First-principles data

Task: estimate the r²SCAN result for NbScAs2 (space group R3m).
Answer: elastic tensor component C11 200 GPa, elastic tensor component C12 68.0 GPa, elastic tensor component C13 89.3 GPa, elastic tensor component C33 220 GPa, elastic tensor component C44 103 GPa and elastic tensor component C14 -19.2 GPa

Task: estimate the r²SCAN result for Sc2Ga2Al (space group Fdd2).
Answer: average Sc Bader charge 1.45 e, average Ga Bader charge -1.58 e and average Al Bader charge 0.27 e

Task: estimate the r2SCAN+rVV10 result for Ag2SrSiSe3S (space group P1).
Answer: electron density-of-states effective mass 0.25 m₀, effective density of states for electrons at T = 300 K 3.2e+18 per cm³, energy offset of the second conduction band from the first 1.48 eV, hole effective mass 0.37 m₀, density-of-states mass md* for holes 0.39 m₀ and hole effective density of states (Nv) at 300 K 6.2e+18 per cm³

Task: estimate the r²SCAN result for CuZr2Ge4 (space group Cmcm).
Answer: dNN(Cu–Ge) 2.45 Å, Ge–Ge nearest-neighbor distance 2.59 Å and dNN(Zr–Ge) 2.77 Å

Task: estimate the r²SCAN result for Cu2Pt3Pd7 (space group P2/m).
Answer: volume per atom 15 Å³/atom

Q: What does r²SCAN give for AlCuSc2 (space group P4/mmm)?
A: The dNN(Sc–Cu) is 2.80 Å and the dNN(Sc–Al) is 2.95 Å.

Q: What does r2SCAN+rVV10 give for Cm2Cl3 (space group C2/m)?
A: The electron mass parallel to the b-axis is 5.9 m₀, the effective mass mn* for electrons 11° away from the c axis is 12 m₀ and the effective electron mass at 11° to the a* axis is 30 m₀.

Q: What does r²SCAN give for GaInMg2 (space group P4/mmm)?
A: The number of 5s electrons per indium atom in filled states is 1.4, the normalized first moment of the occupied In 5s projected density of states about EF is -5.48 eV, the number of 5p electrons per indium atom in filled states is 2.7, the normalized first moment of the occupied In 5p projected density of states about EF is -3.09 eV, the number of 4s electrons per gallium atom in filled states is 1.5 and the normalized first moment of the occupied Ga 4s projected density of states about EF is -5.94 eV.

Task: estimate the r²SCAN result for Sn2Ga2S5 (space group Pna21).
Answer: rigidity modulus 16.7 GPa, tensile modulus 41.6 GPa, Poisson's ratio 0.24, density ρ 4.09 g/cm^3, modulus of hydrostatic compression 27.1 GPa and universal elastic anisotropy index 0.64
Experimentally, it has a density of 4.241 g/cm³ (orthorhombic, from X-ray cell).

Q: What does r2SCAN+U+rVV10 give for NiAg5Br8 (space group Immm)?
A: The average Ag Bader charge is 0.56 e, the average Ni Bader charge is 1.03 e and the average Br Bader charge is -0.48 e.

Task: estimate the r²SCAN result for Fe3Ru (space group P4/mmm).
Answer: total magnetic moment per atom 2.2 Bohr magnetons per atom

Q: What does r²SCAN give for Sn2Sc4CN (space group P-3m1)?
A: The volume per atom is 18 Å³/atom.

Task: estimate the r²SCAN result for Al3Cu2Ba (space group Cmcm).
Answer: E_f -0.3 eV per atom

Task: estimate the r²SCAN result for RuNiTa6 (space group Pm-3).
Answer: absorption cross section per particle volume (C_abs/V) for a small sphere immersed in water, 400 to 700 nm 9.4 μm²/μm³ and absorption cross section per particle volume (C_abs/V) for a small sphere immersed in water, 700 to 1350 nm 2.7 μm²/μm³

Q: What does r²SCAN give for Mn4WTa3 (space group Pmmm)?
A: The DOS at EF with SOC is 0.31 per eV per atom and the cohesive energy Ec including the spin-orbit interaction is 5.42 eV per atom.

Task: estimate the r²SCAN result for GaNi2 (space group P-3m1).
Answer: average Ni Bader charge -0.19 e and average Ga Bader charge 0.39 e

Q: What does r²SCAN give for Cu3Y2Si (space group Pmm2)?
A: The lightness (L*) is 82, the a* (CIELAB colour) is -2, the CIELAB b* is 18 and the chroma in the CIE L*a*b* colour space is 18.

Q: What does r2SCAN+rVV10 give for ReThBr (space group P-3m1)?
A: The Drude plasma energy ħΩ_p is 2.22 eV, the r.m.s. Fermi speed is 3.21 ×10⁵ m/s, the figure of merit ρ0λ is 36.1 ×10⁻¹⁶ Ω m², the lowest plasma frequency ωp is 0.12 eV, the maximum plasma frequency is 2.72 eV and the resistivity × MFP along the best axis is 24.1 ×10⁻¹⁶ Ω m².

Task: estimate the r2SCAN shifted to the HSE06 gap result for Eu(OH)F (space group C2/m).
Answer: calculated E_onset − Eg 0.17 eV, threshold energy for direct absorption of 10 per micrometer 2.39 eV, linear absorption coefficient (direct transitions, 589 nm) 2.2 per μm and ideal solar conversion efficiency of a 0.5 micron thick PV cell without phonon-assisted absorption 20.6 %

Q: What does r²SCAN give for V4CP2N (space group P-3m1) (remark: metallic, and in good metals electrons carry most of the heat)?
A: The electronic heat conductivity λe at 300 K by the Wiedemann–Franz–Lorenz law is 18 W/(m·K), the K/μ is 1.70, the longitudinal wave velocity is 8.75 km s⁻¹, the transverse acoustic velocity is 5.02 km s⁻¹, the Debye velocity is 5.58 km s⁻¹, the TD is 747 K and the theoretical minimum κL is 2.1 W/(m·K).

Q: What does r2SCAN+rVV10 give for C9H12BrN3O4S (space group P-1)?
A: The electron density-of-states effective mass is 13 m₀, the effective density of states for electrons at T = 300 K is 1.2e+21 per cm³, the energy offset of the second conduction band from the first is 0.10 eV, the hole effective mass is 4.0 m₀, the density-of-states mass md* for holes is 5.4 m₀ and the hole effective density of states (Nv) at 300 K is 3.1e+20 per cm³.

Q: What does r²SCAN give for Pd6BP (space group P-31c)?
A: The number of 4d electrons per palladium atom in filled states is 9.2, the normalized first moment of the occupied Pd 4d projected density of states about EF is -3.07 eV, the number of 2p electrons per boron atom in filled states is 2.3, the normalized first moment of the occupied B 2p projected density of states about EF is -4.85 eV, the number of 3p electrons per phosphorus atom in filled states is 3.3 and the normalized first moment of the occupied P 3p projected density of states about EF is -5.30 eV.

Task: estimate the r²SCAN result for IrSiSe (space group P21/c).
Answer: electron mass parallel to the b-axis 0.37 m₀, electron mass 12° off the ab-plane normal 0.48 m₀ and electron mass 12° off the a-axis 0.84 m₀

Task: estimate the r²SCAN result for Pd6P (space group P21/c).
Answer: lightness (L*) 80, a* (CIELAB colour) 2, CIELAB b* 3 and chroma in the CIE L*a*b* colour space 3